gaseous CH3Cl⁺, doublet, cation of: chloromethane; ωB97X-D3(BJ); widest H–C–H angle: 118 deg